dolerophanite (Cu2O(SO4)) by r2SCAN and HSE06 -> max. polar LO freq. 1279 cm^-1
Ca2SnS3 [P-3m1] by r²SCAN -> max. polar LO freq. 331 cm^-1
LiPbP3O9 [P-1] by r²SCAN -> max. polar LO freq. 1329 cm^-1
Na3Fe5O9 [C2/c] by r2SCAN+U and HSE06 -> max. polar LO freq. 766 cm^-1
V3OF5 [No. 12] by PBEsol+U -> max. polar LO freq. 564 cm^-1
B1 CaPo by r2SCAN and r2SCAN+rVV10 -> max. polar LO freq. 199 cm^-1
CaC2O2N2 [No. 161] by r²SCAN -> max. polar LO freq. 1613 cm^-1
chalcopyrite InAlAs2 [I-42d] by r2SCAN and r2SCAN+rVV10 -> max. polar LO freq. 376 cm^-1
Rb2NbF6 [No. 164] by r2SCAN and HSE06 -> max. polar LO freq. 607 cm^-1
Ag2HgGeSeS3 [No. 8] by r²SCAN -> max. polar LO freq. 384 cm^-1
RbAuF6 [No. 148] by r²SCAN -> max. polar LO freq. 658 cm^-1
CuMg14ZnO16 [No. 123] by r2SCAN and HSE06 -> max. polar LO freq. 704 cm^-1
lime (CaO) by r²SCAN -> max. polar LO freq. 566 cm^-1 [lab value: zone-centre LO phonon 557 cm⁻¹ (NaCl type)]
SrPO3F [No. 14] by r²SCAN -> max. polar LO freq. 1257 cm^-1
β-MnB4O7 by r2SCAN+U and HSE06 -> max. polar LO freq. 1363 cm^-1
AgCO3 [No. 15] by r2SCAN and HSE06 -> max. polar LO freq. 1508 cm^-1
InSe2 [No. 12] by r2SCAN and r2SCAN+rVV10 -> max. polar LO freq. 215 cm^-1
T′-La4Ni3O8 by PBEsol+U -> max. polar LO freq. 578 cm^-1
MgCd3Se4 [No. 215] by r2SCAN and r2SCAN+rVV10 -> max. polar LO freq. 299 cm^-1
Mg2VO3 [No. 164] by PBEsol+U -> max. polar LO freq. 678 cm^-1
BaPdF5 [No. 15] by r2SCAN and HSE06 -> max. polar LO freq. 609 cm^-1
RuSbS [P21/c] by r²SCAN -> max. polar LO freq. 411 cm^-1
rutile-like MnC4N6 by r2SCAN and HSE06 -> max. polar LO freq. 2343 cm^-1
Y2(CN2)3 [C2/m] by r²SCAN -> max. polar LO freq. 2262 cm^-1
HgCdS2 [P3m1] by r2SCAN and r2SCAN+rVV10 -> max. polar LO freq. 297 cm^-1
Na5NpO6 [No. 12] by r²SCAN -> max. polar LO freq. 683 cm^-1
La3CdAlS7 [No. 173] by r²SCAN -> max. polar LO freq. 480 cm^-1
BiCuSe2 [No. 62] by r2SCAN and r2SCAN+rVV10 -> max. polar LO freq. 210 cm^-1
ErCrTeO6 [P-31c] by r2SCAN+U and HSE06 -> max. polar LO freq. 750 cm^-1
Ba2B2O5 [P-1] by r²SCAN -> max. polar LO freq. 1470 cm^-1
NiCoFeO4 [No. 74] by r2SCAN+U and HSE06 -> max. polar LO freq. 742 cm^-1
Ca5MnO6 [No. 12] by r2SCAN+U and HSE06 -> max. polar LO freq. 580 cm^-1